Calculated properties

* TaNb$_{5}$W$_{4}$Mo$_{2}$ [I4mm]: MACE-MPA-0 (machine-learned potential) E$_{f}$ -0.08 eV atom⁻¹
* Sn$_{3}$TeSe$_{8}$ [R$\bar{3}$m], sheet, 1L: r2SCAN+D3(BJ) E$_{f}$ -0.24 eV atom⁻¹